At the LAK with a full core hole on r2SCAN geometries level, an O atom (neighbours Ga at 1.90 Å (which has 5 O), Ga at 2.01 Å (5 O), In at 2.17 Å (6 O), Ga at 2.19 Å (5 O); 2.4 Å from the defect) at an O vacancy (charge +2; the missing O was bonded to 1 In and 2 Ga; nearest metals In at 2.1 Å, Ga at 2.3 Å, Ga at 2.5 Å, Ga at 2.6 Å and Ga at 3.5 Å) in amorphous phase of In-Ga-Zn-O with 2:3:1 cation stoichiometry (spectrum broadened by 1 eV, photon energies calibrated using the experimental ZnO peak) (remark: not checked against measurements; a learned potential made the glass) shows an O K-edge XANES peak height (absolute cross section, peak 1 of 2) of 1.33 Mb and an O K-edge absorption cross section at the 2nd of 2 peaks of 0.84 Mb. At the r2SCAN with a full core hole level, an O atom (neighbours Zn at 1.91 Å (which has 4 O), In at 2.04 Å (5 O), In at 2.11 Å (5 O)) in amorphous In-Ga-Zn oxide (In:Ga:Zn = 3:1:2) (defect-free, quenched sample 5, 1 eV broadening, energy scale calibrated to ZnO's measured peak) (remark: not checked against measurements; a learned potential made the glass) shows an O K-edge XANES peak height (absolute cross section, peak 1 of 3) of 0.93 Mb, an O K-edge absorption cross section at the 2nd of 3 peaks of 0.84 Mb and a photoabsorption cross-section σ at the 3rd of 3 O K-edge peaks of 0.59 Mb. At the r2SCAN with half a core hole level, an O atom (neighbours Ga at 1.90 Å (which has 4 O), Ga at 2.02 Å (5 O), In at 2.03 Å (4 O), Zn at 2.36 Å (5 O)) in amorphous InGaZnO4 (cooled at 3 K/ps) (defect-free, quenched sample 5, 1 eV broadening, energy scale calibrated to ZnO's measured peak) (remark: not checked against measurements; a learned potential made the glass) shows an O K-edge XANES peak height (absolute cross section, peak 1 of 2) of 1.14 Mb and an O K-edge absorption cross section at the 2nd of 2 peaks of 0.68 Mb.